Compound, Space group, Method, Result
Ba₉Ge₄O, "I4/m, no. 87", r2SCAN, O 2p PDOS per atom integrated over occupied states 5.3; occupied O 2p band centre relative to the VBM -3.43 eV
CuRhSrBa, "R3m, no. 160", r2SCAN+rVV10, average QTAIM charge of Ba 0.89 e; average QTAIM charge of Sr 0.87 e; average QTAIM charge of Rh -1.25 e; average QTAIM charge of Cu -0.51 e